Computed values

According to PBEsol, SrLa2HfO6 (R3) has a static relative permittivity of 18.9.

At the PBEsol level, B3N2P (C222) (remark: doubtful) shows a static relative permittivity of 8.9.

According to r2SCAN, Li2TlNO4 (I-42m) has a static relative permittivity of 15.5.

According to LDA, Ba2AlTaO6 (Fm-3m) (at 8 GPa) has a static relative permittivity of 18.8.

At the PBEsol level, Si3GeO8 (Cc) shows a static relative permittivity of 5.9.

At the PBEsol level, SbNO (Cc) (+1% biaxial strain in the (001) plane) shows a static relative permittivity of 8.0.

According to PBEsol, Hf3ZrO8 (Pm) has a static relative permittivity of 26.1.

At the PBEsol level, MgCd5S4Se2 (Cm) (remark: doubtful) shows a static relative permittivity of 9.4.